Computed values

Task: estimate the r2SCAN meta-GGA result for Zr13Re2 (I4/m).
Answer: mass density 7.89 g cm⁻³, energy relative to competing phases 43 meV/atom, E_coh per atom 5.99 eV atom⁻¹ and total DOS at the Fermi energy 1.20 per eV per atom

Task: estimate the r2SCAN meta-GGA result for TcSi2 (P6222).
Answer: mass density 6.60 g cm⁻³, energy relative to competing phases 225 meV/atom, E_coh per atom 5.50 eV atom⁻¹ and total DOS at the Fermi energy 0.45 per eV per atom